Computed values

Compound, Space group, System, Functional, Remark, Theoretical Eg^dir [eV], experiment
SnPbTeSe, P1, -, GGA-PBE, doubtful: the gap is so narrow that the bands may be crossed or inverted, 0.025, -
Cs2InScH6, Fm-3m, -, GGA-PBEsol, -, 1.036, -
LaYAl2O6, R32, +1% (0001) biaxial strain, GW (G0W0 from PBEsol), -, 7.036, -
PbSe, -, "two-dimensional (2D) nanosheet, under an in-plane biaxial strain of +1.2%", GGA-PBEsol, -, 1.201, -
Ga2PAs, P3m1, -, PBE+D3, doubtful: the cell isn't fully relaxed, 0.738, "GaP0.5As0.5 (alloy, F-43m): smallest direct gap 2.04 eV (polycrystal, 1e+17 carriers per cm³, 300 K, electroreflectance)"
CsRbAgBiCl6, F-43m, -, HSE, -, 3.835, -
hexagonal GaN, -, +3% (0001) biaxial strain, GW (G0W0 from PBE), -, 2.625, unstrained GaN (P63mc): band gap 3.4 eV (bulk)
GaS, -, "sheet, +1.5% uniaxial strain in its plane, at right angles to a shortest lattice vector", GGA-PBE, -, 2.736, -